DFT results

At the r²SCAN+rVV10 level, a film of cubic Pt(111) on rhombohedral Tl<sub>2</sub>O(0001) shows a shortest interfacial contact distance of 2.69 Å and an interface dipole Δ of 1.82 eV.
At the r²SCAN+rVV10 level, a film of cubic Cu(100) on cubic PbTiO<sub>3</sub>(100) shows a shortest interfacial contact distance of 2.05 Å and an interface dipole Δ of 0.709 eV.
At the r²SCAN+rVV10 level, a film of cubic Rh(110) on orthorhombic BeSiN<sub>2</sub>(010) shows a shortest interfacial contact distance of 2.04 Å and an interface dipole Δ of -0.500 eV.
At the r²SCAN+rVV10 level, a film of cubic HfIr<sub>3</sub>(100) on trigonal BaSb<sub>2</sub>O<sub>6</sub>(10-12), lattice match 2 shows a shortest interfacial contact distance of 2.04 Å and an interface dipole Δ of 1.02 eV.
According to r²SCAN+rVV10, a film of cubic Pb(111) on cubic BAs(111)B, lattice match 2 has a shortest interfacial contact distance of 2.83 Å.
At the r²SCAN+rVV10 level, P63/mmc Hf(10-11) on Pnna BiTaO4(010) shows a shortest interfacial contact distance of 1.99 Å and an interface dipole Δ of 1.89 eV.
At the r²SCAN+rVV10 level, a film of cubic LaPd<sub>3</sub>(110) on cubic C(110) shows a shortest interfacial contact distance of 2.09 Å.
At the r²SCAN+rVV10 level, a film of cubic TiW(100) [bcc (100)] on tetragonal Ca<sub>4</sub>Sb<sub>2</sub>O(001) shows a shortest interfacial contact distance of 3.01 Å and an interface dipole Δ of 1.18 eV.
At the r²SCAN+rVV10 level, a film of rhombohedral PdCoO<sub>2</sub>(0001) on cubic Si(100), lattice match 3 shows a shortest interfacial contact distance of 2.22 Å and an interface dipole Δ of -0.208 eV.
At the r²SCAN+rVV10 level, a film of cubic LaSb(100) on rhombohedral BaSiF<sub>6</sub>(11-20) shows a shortest interfacial contact distance of 2.66 Å and an interface dipole Δ of 0.415 eV.
According to r²SCAN+rVV10, a film of tetragonal Sn(110) on cubic KZnF<sub>3</sub>(100) has a shortest interfacial contact distance of 2.40 Å and an interface dipole Δ of -0.477 eV.
According to r²SCAN+rVV10, P63/mmc NiSb(10-11) on Pn-3m SiC2N4(110) has a shortest interfacial contact distance of 1.90 Å and an interface dipole Δ of -1.13 eV.
At the r²SCAN+rVV10 level, a film of cubic NdZn(110) on orthorhombic MgNb<sub>2</sub>O<sub>6</sub>(010) shows a shortest interfacial contact distance of 2.34 Å and an interface dipole Δ of -0.477 eV.
At the r²SCAN+rVV10 level, a film of monoclinic Pt<sub>5</sub>Se<sub>4</sub>(001) on cubic Ca<sub>3</sub>PN(110) shows a shortest interfacial contact distance of 2.26 Å and an interface dipole Δ of 3.25 eV.
At the r²SCAN+rVV10 level, a film of rhombohedral PtCoO<sub>2</sub>(11-20) on hexagonal SrAgP(10-10), lattice match 2 shows a shortest interfacial contact distance of 2.17 Å and an interface dipole Δ of 0.768 eV.
At the r²SCAN+rVV10 level, P-6m2 NbN(10-12) on Pm-3m BaZrO3(100), fit 2 shows a shortest interfacial contact distance of 2.09 Å and an interface dipole Δ of 1.01 eV.